{"formula": "Y2Se5", "sg": "Cmcm", "xc": "HSE06 hybrid DFT", "calculated VBM–CBM gap [eV]": 0.00}
{"formula": "Sr5W3O14(1 1 1) slab", "sg": "Aea2", "xc": "r2SCAN meta-GGA", "remark": "may be polar", "surface energy σ [J m⁻²]": 0.96}
{"formula": "Nb4NiSi", "sg": "P4/mcc", "xc": "r2SCAN meta-GGA", "net magnetization [Bohr magnetons per atom]": 0.00}
{"formula": "Li2Sr2Nb3O10", "sg": "I4/mmm", "xc": "r2SCAN+rVV10, from the optical spectrum", "free-carrier plasma frequency ωp [eV]": 2.45}
{"formula": "ZnIn2SnO6", "sg": "R3", "xc": "HSE06 hybrid DFT", "a-axis lattice thermal conductivity at 300 K (BTE, HSE06) [W/(m K)]": 6.42, "lattice thermal conductivity along the b axis at 300 K from the Boltzmann transport equation with HSE06 [W/(m K)]": 6.42, "κL,c (300 K, BTE, HSE06) [W/(m K)]": 5.88, "Λ at κ_cum/κL = 0.5 (HSE06 phonon BTE, 300 K) [nm]": 52.7, "average lattice thermal conductivity without isotope scattering at 300 K from the Boltzmann transport equation using HSE06 [W/(m K)]": 6.28, "Γ_4ph/Γ_total of heat-carrying modes (300 K, BTE, HSE06) [%]": 10.6}
{"formula": "HfTi3N", "sg": "Pm", "xc": "r2SCAN meta-GGA", "density [g/cm³]": 7.19, "energy relative to the most stable decomposition products [meV atom⁻¹]": 72, "E_coh [eV/atom]": 5.87, "density of states at the Fermi level [per eV per atom]": 0.51}
{"formula": "Mg2AuTaO6", "sg": "P21/m", "xc": "r2SCAN meta-GGA", "density [g/cm³]": 7.64, "energy relative to the most stable decomposition products [meV atom⁻¹]": 120, "E_coh [eV/atom]": 5.40}
{"formula": "LiInSn2Se6", "sg": "Cc", "xc": "HSEsol, of the electrons alone, at long wavelengths", "refractive index anisotropy (Δn)": 0.064, "refraction index": 2.365}